Calculated properties

Ca2CoReO6 in P21/c
functional: r2SCAN+U
electric field gradient V_zz at Ca: -2.33 ×10²¹ V/m²
EFG asymmetry (Ca): 0.58
Ca quadrupolar coupling constant C_Q (absolute value): 2.30 MHz
highest zero-field quadrupole resonance frequency of the Ca nuclei: 0.476 MHz
electric field gradient V_zz at Co: -9.42 ×10²¹ V/m²
EFG asymmetry (Co): 0.75